Computed values

DFT (r2SCAN) predicts that InGa3P4 in P-4m2, #115 (lattice fixed to that of InAl3P4) has an average nearest-neighbor distance of 2.396 Å and an average Ga-site bond length (4 nearest neighbors) of 2.380 Å.